## Cl3Cu3GdH6O6 in #164
DFT (r2SCAN) results
mean electron mass: 22.00 m_e

## YCr3(BO3)4 in R32
r²SCAN+U results
mean electron mass: 4.20 m_e

## PSTb in #62
DFT (r2SCAN) results
mean electron mass: 0.33 m_e

## Ba6Mg7F26 in Immm
DFT (r2SCAN) results
mean electron mass: 0.53 m_e

## AmAt2·2H2O in C2/c
DFT (r2SCAN) results
mean electron mass: 0.20 m_e

## iodargyrite (silver iodide)
r²SCAN+rVV10 results
mean electron mass: 0.21 m_e
measured: AgI (phase not stated): electron mass 0.53 m_e (weighted average over directions)

## As4Cd2Si in #62
DFT (r2SCAN) results
mean electron mass: 0.33 m_e

## BiClI2 in #12
r²SCAN+rVV10 results
mean electron mass: 0.64 m_e

## CaFe2NpO6 in #1
r²SCAN+U results
mean electron mass: 25.00 m_e

## BaCd2Rb2Se4 in #12
r²SCAN+rVV10 results
mean electron mass: 0.26 m_e

## LuPSe4 in #2
r²SCAN+rVV10 results
mean electron mass: 0.70 m_e

## Mg2PbRb4Sn in #38
DFT (r2SCAN) results
mean electron mass: 0.14 m_e

## CuNiGaF6 in P-31c
r²SCAN+U results
mean electron mass: 0.50 m_e

## BF4ISn in #12
r²SCAN+rVV10 results
mean electron mass: 1.30 m_e

## Cs2FeO4Tl in #82
r²SCAN+U results
mean electron mass: 0.84 m_e

## sodium orthothiosilicate in #114
DFT (r2SCAN) results
mean electron mass: 0.33 m_e

## (NH4)2Mg(SO4)2·6H2O in #14
r²SCAN+rVV10 results
mean electron mass: 0.54 m_e

## C14H10N4S2 in P21/c
r²SCAN+rVV10 results
mean electron mass: 5.90 m_e

## AuCs3FH in #11
r²SCAN+rVV10 results
mean electron mass: 0.61 m_e

## cubic zirconium oxysulfide
DFT (r2SCAN) results
mean electron mass: 1.30 m_e

## manganese borohydride in #142
DFT (r2SCAN) results
mean electron mass: 2.70 m_e

## C22H28MnN6O10S2 in #2
r²SCAN+rVV10 results
mean electron mass: 5.40 m_e

## InTaOBr2Cl2 in C2
r²SCAN+rVV10 results
mean electron mass: 0.84 m_e

## difluorophenol in #19
r²SCAN+rVV10 results
mean electron mass: 4.80 m_e

## Ba3GaSb3 in #62
r²SCAN+rVV10 results
mean electron mass: 0.60 m_e

## yaroshevskite (Cl2Cu9O18V4)
DFT (r2SCAN) results
mean electron mass: 7.30 m_e

## C40H24N6O8Zn2 in #2
r²SCAN+rVV10 results
mean electron mass: 6.80 m_e

## Na3Np3PaS8 in #166
DFT (r2SCAN) results
mean electron mass: 1.90 m_e

## Cl6CoNiRb in #149
r²SCAN+U+rVV10 results
mean electron mass: 19.00 m_e

## AlNSeBr3 in P21/c
r²SCAN+rVV10 results
mean electron mass: 8.50 m_e

## SrAgTaS4 in P21/m
r²SCAN+rVV10 results
mean electron mass: 1.60 m_e

## FeGeMgO4 in #74
r²SCAN+U results
mean electron mass: 0.41 m_e